DFT results

Be6Cu2Pd [#74] by r2SCAN+rVV10 -> volume per atom 9 A^3/atom
LiZn8GaSe2S8 [P21] by r2SCAN+rVV10 -> net magnetization 0.0 Bohr magnetons per atom
VCsN2 [#227] by r2SCAN -> volume per atom 18 A^3/atom
BaIn2Te2 [R-3m] by the study of doping limits (r2SCAN, against HSE06's band edges) -> lowest Fermi level attainable by p-type doping, referenced to the VBM -0.46 eV, CBM energy minus n-type Fermi-level pinning energy 1.11 eV
Ta2Au2C [P-3m1] by r2SCAN -> formation energy from the elements -0.4 eV per atom
TcW3TaO15 [#4] by HSE06 -> calculated band gap 1.8 eV
Ti4Au2N3 [#164] by r2SCAN (remark: with spin-orbit coupling) -> energy relative to the most stable decomposition products 43 meV/atom
CdMg4Te5 (210) surface [#82], against: water by HSE06, as a correction to r2SCAN+rVV10 -> IP_HSE06 6.27 eV, HSE06 electron affinity 3.32 eV
TaCo4Ga3 [Pmmn], (010) surface by r2SCAN -> work function 4.7 eV
BiK7Te2 [#71] by r2SCAN+rVV10 -> mass density 2.90 g cm⁻³, energy relative to the most stable decomposition products 19 meV/atom, crystal binding energy relative to isolated atoms 2.31 eV per atom
MoCrO4 [#14] by r2SCAN+U -> formation energy from the elements -2.1 eV per atom
SbAs3O9 [#14] by r2SCAN -> hole self-trapping energy 0.99 eV, STH level depth 2.01 eV